Calculations on a single Cl-for-O substitution in a low-density model of amorphous InGaZnO₄ at 4.75 g/cm³ (O site originally coordinated by Ga (1.80 Å) and two Zn (1.91 and 2.10 Å)) with HISS (remark: a learned potential made the glass; not checked against measurements; one site in one model) yield an energy of reaction of ½Cl₂ with the oxygen vacancy of charge 0 to give a filled site of charge +1 (Fermi level at the bottom of the conduction band, negative if energetically favourable) of -1.91 eV and an energy of reaction of ½Cl₂ with the oxygen vacancy of charge +2 to give a filled site of charge +1 (Fermi level at the bottom of the conduction band, negative if energetically favourable) of -4.64 eV.